Computed values

hybrid DFT (HSE06) gives monoclinic ordered Mg0.25Cd0.5Hg0.25S in Pm (+1.2% axial strain in the [001] direction) a theoretical band gap Eg of 2.09 eV.
PET-OMat-S (machine-learned potential) gives tetragonal niobium vanadium iron antimonide NbVFe2Sb2 in P-4m2 an average κL at 300 K of 17.37 W/(m·K), an in-plane (⊥ c) lattice thermal conductivity at 300 K of 17.66 W/(m·K), a lattice thermal conductivity parallel to c (300 K) of 16.81 W/(m·K) and a directionally averaged lattice thermal conductivity at 300 K without isotope scattering of 17.50 W/(m·K).
vdW-DF3-opt1 gives cubic nickel gold telluride NiAuTe in F-43m a lowest q = 0 optical phonon frequency ν_opt (minus sign if imaginary) of 99.56 cm⁻¹.
optPBE-vdW gives tetragonal Zn-Rh compound ZnRh3 in I4/mmm a theoretical band gap Eg of 0.00 eV.
WC gives tetragonal Lu-Ti-Sn compound LuTiSn in P4/nmm a density of states within about 0.2 eV of the Fermi energy of 0.911 states/eV per atom.
DFT (r2SCAN) gives tetragonal ordered Ag2In0.5Ga0.5O4 in I-4 a theoretical density of 7.535 g/cc, an avg. NN distance rNN of 2.028 Å, a lattice constant a of 5.636 Å, a lattice constant c of 10.32 Å, an average bond length from In to its 8 closest atoms of 2.367 Å and an average bond length from Ga to its 8 closest atoms of 2.265 Å.
hybrid DFT (HSE06) gives GaAl2N3 in Imm2 a heat of formation of -1.17 eV atom⁻¹.
hybrid DFT (HSE06) gives orthorhombic ordered Al0.5In0.5Sc in Pmmm a lowest q = 0 optical phonon frequency ν_opt (minus sign if imaginary) of 131.1 cm⁻¹.